DFT results

manganese arsenide (Mn$_{2}$As) [No. 129], spin polarization neglected | r²SCAN | density of states within about 0.2 eV of the Fermi level: 1.091 states/eV per atom
LaY [P-6m2], +2.4% biaxial strain in the (0001) plane | SCAN | density of states within about 0.2 eV of the Fermi level: 1.880 states/eV per atom | mean Fermi velocity: 2.792 10⁵ m/s | mean in-plane stress, positive in tension: 1.304 GPa
WV$_{3}$Si$_{2}$Ge$_{2}$ [No. 6] | rSCAN | density of states within about 0.2 eV of the Fermi level: 0.598 states/eV per atom
SnZr2CGe2 [I-4m2] | GGA-PBE | density of states within about 0.2 eV of the Fermi level: 0.416 states/eV per atom